Computed values

With PET-MAD-S 1.6 (machine-learned potential), we obtain for Au₂HgSiTe₄ (space group I4̄2m, #121) a formation energy of -0.1 eV/atom.